Computed values

We ran MACE-MPA-0+D3(BJ) (machine-learned potential) on a sheet of Hf3TiS8 (+1% biaxial strain in its plane) and found that its wavenumber of the lowest-lying optical phonon at the Brillouin zone centre (negative if imaginary) is 34.84 cm⁻¹.

We ran DFT-PBEsol on HfTi2SrO6 (P4/mmm) and found that its wavenumber of the lowest-lying optical phonon at the Brillouin zone centre (negative if imaginary) is -139.7 cm⁻¹.